Computed values

CH$_{3}$CH$_{2}$I* → CH$_{3}$CHI* + H* on acac-precovered Ir(111) (3.1 acac/nm²), 1.61 nm² cell, acac: acetylacetonate; harmonic transition-state theory on optB88-vdW//rev-vdW-DF2 (remark: the same calculation in rev-vdW-DF2 missed its lab check on clean surfaces' barriers; the layer rearranges into a higher form than its reference, and a lower one may exist; the layer rearranges into a lower form than its reference; the layer has a lower arrangement that the search missed; the search may have missed a lower arrangement of the layer); lg(k$_{rev}$/s⁻¹) at 300 °C, site-normalised, unit coverages 2.6
the reaction HCOOH* → CHOH* + O* on Ru(10-15) precovered with 5.9 C2H5 per nm², 1.35 nm² cell; harmonic transition-state theory on r2SCAN+rVV10//rev-vdW-DF2 (remark: the same calculation in rev-vdW-DF2 missed its lab check on clean surfaces' barriers; the layer rearranges into a higher form than its reference, and a lower one may exist; the layer rearranges into a lower form than its reference; the layer has a lower arrangement that the search missed; the search may have missed a lower arrangement of the layer); lg(k$_{rev}$/s⁻¹) at 300 °C, site-normalised, unit coverages -1.3
SiH$_{2}$I$_{2}$* → SiH$_{2}$I* + I* on Mo(110); harmonic transition-state theory on optB88-vdW//rev-vdW-DF2 (remark: the same calculation in rev-vdW-DF2 missed its lab check on barriers; it probably has a faster way to split; no saddle, as the path falls straight to the products; a reactant or product has no intact minimum; further bonds break past the saddle); lg(k$_{rev}$/s⁻¹) at 300 °C, site-normalised, unit coverages -15.9
the reaction COH* → OH* + C* on Al/Cu-terminated θ-CuAl2(101); harmonic transition-state theory on RPBE//rev-vdW-DF2 (remark: the surface itself rearranges; a lower minimum than the products' lies just after the saddle); lg(k$_{rev}$/s⁻¹) at 300 °C, site-normalised, unit coverages -3.2
reaction H2* → 2 H* on Al-terminated RuAl(100) precovered with 7.4 CH3 per nm², simulation cell of 1.07 nm² in the surface plane; harmonic transition-state theory on r2SCAN+rVV10//rev-vdW-DF2 (remark: the same calculation in rev-vdW-DF2 missed its lab check on clean surfaces' barriers); lg(k$_{rev}$/s⁻¹) at 300 °C, site-normalised, unit coverages -3.8; log10 γ (reaction probability per gas-phase collision with the surface, no blocking by the layer, 300 °C) -9.9
HCOOH(ads) → HCO(ads) + OH(ads) on Cp-precovered Rh(111) (1.9 (Cp) per nm²), simulation cell of 1.57 nm² in the surface plane; harmonic transition-state theory on optB88-vdW//rev-vdW-DF2 (remark: the same calculation in rev-vdW-DF2 missed its lab check on clean surfaces' barriers); lg(k$_{rev}$/s⁻¹) at 300 °C, site-normalised, unit coverages 8.6
elementary step C$_{2}$H$_{2}$* → CHC* + H* on RuSi(110) (CsCl structure, Ru/Si termination) precovered with 14.4 Si nm⁻², simulation cell of 0.97 nm² in the surface plane; harmonic transition-state theory on optB88-vdW//rev-vdW-DF2 (remark: the same calculation in rev-vdW-DF2 missed its lab check on clean surfaces' barriers; an adsorbed state may be short-lived; the surface itself rearranges; the barrier may be too high, as the path starts above the reactants' lowest state; the barrier may be too low, as DFT didn't follow the whole path); lg(k$_{rev}$/s⁻¹) at 300 °C, site-normalised, unit coverages 2.3
reaction Si2H6* → 2 SiH3* on Co/Si-terminated CoSi(100) precovered with 2.6 acac per nm², 1.56 nm² cell, acac: acetylacetonate; harmonic transition-state theory on optB88-vdW//rev-vdW-DF2 (remark: the same calculation in rev-vdW-DF2 missed its lab check on clean surfaces' barriers; the barrier may be too high, as the path starts above the reactants' lowest state); lg(k$_{rev}$/s⁻¹) at 300 °C, site-normalised, unit coverages 2.9; log10 γ (reaction probability per gas-phase collision with the surface, no blocking by the layer, 300 °C) -10.3